First-principles data

compound & space group & theory & minimum distance from Al to its nearest neighbors [angstrom] & distance from Al to its farthest first-shell neighbor [angstrom] \\
\hline
monoclinic Al$_{2}$Se$_{5}$ & C2/m & r2SCAN+D3(BJ) & 2.334 & 2.444 \\
AlGaTeSSe & Pc & DFT (r2SCAN) & 2.272 & 2.668 \\